[rev-vdW-DF2] CHCCH(a) → CHC(a) + CH(a), HfN(100), Hf/N termination (remark: the saddle is mainly another motion than the bond's breaking): stretched C–C distance of the dissociating bond in the transition state = 2.66 Å, transition-state imaginary-mode wavenumber with immobile slab atoms, sign dropped = 22 1/cm, net QTAIM charge on the adsorbate in the transition state = -1.79 e, ZPE difference between transition state and initial state = -0.10 eV